Calculated properties

Within DFT (LDA), the (100) surface of Ag2Zn3Ga2 in C2/m (4.3 Å film) (remark: doubtful) is found to have a density of states within about 0.2 eV of the Fermi level of 0.434 states/eV per atom.